Simulation summary

crystal	system	theory	remark	ground-state Ga partial charge from intrinsic atomic orbitals [e]
pseudomorphic Al0.25Ga0.75N on GaN(0001)	Ga atom (bonded to 3 N at 1.97 to 2.08 Å and 1 Ga at 2.67 Å; 1.8 Å from the defect's centre; 3.5 Å into the GaN from the interface at the Ga face (0001) of GaN) at an N vacancy (charge -1; 4.2 Å into the GaN from the interface at the Ga face (0001) of GaN) in a stack	HSE06	one small model of the interface; the alloy is an ordered stand-in	0.54